Computed values

We ran vdW-DF3-opt2 on CaAg2Te2 (calcium silver telluride) (P-3m1) (remark: without LO-TO splitting) and found that its highest zone-center phonon is 174 cm-1.

When ZrTiSe2Te2 (P3m1) is calculated with r2SCAN+D3(BJ) (remark: without LO-TO splitting), the highest zone-center phonon is 282 cm-1.